DFT results

With PBE+D3(BJ), we obtain for a free-standing 2D crystal of germanium phosphide (C2/m) (N = 2 layers) (remark: doubtful: the k-mesh, or the interpolation on it, may be too coarse) an energy of cleavage of 0.82 J m-2.

With PBE+D3(BJ), we obtain for a free-standing 2D crystal of vanadium platinum selenide (VPt2Se6) (C2/m) (N = 2 layers) (remark: doubtful: the cells may differ in a second way, such as a distortion that only some of them made, so their differences needn't come from the stated change) an energy of cleavage of 0.51 J m-2.

With optB88-vdW, we obtain for a free-standing 2D crystal of niobium tungsten sulfide (NbWS4) (Cm) (N = 2 layers) an energy of cleavage of 0.55 J m-2.

With PET-OMat-S+D3(BJ) (machine-learned potential), we obtain for a free-standing 2D crystal of 1T-hafnium diselenide (N = 2 layers) an energy of cleavage of 0.44 J m-2.

Calculations on a free-standing 2D crystal of Ge2SSe (Pmc2_1) (N = 4 layers) with rev-vdW-DF2 yield an energy of cleavage of 0.52 J m-2.

With PBE+D3(BJ), we obtain for a free-standing 2D crystal of hafnium zirconium sulfide (Hf3Zr2S10) (C2/m) (1L) an energy of cleavage of 0.40 J m-2.

With rev-vdW-DF2, we obtain for a free-standing 2D crystal of SnGeSe2 (Pmc2_1) (1L) an energy of cleavage of 0.51 J m-2.

Calculations on a sheet of Hf2ZrS6 (C2/m) (2 layers) with SevenNet-l3i5+D3(BJ) (machine-learned potential) yield an energy of cleavage of 0.40 J m-2.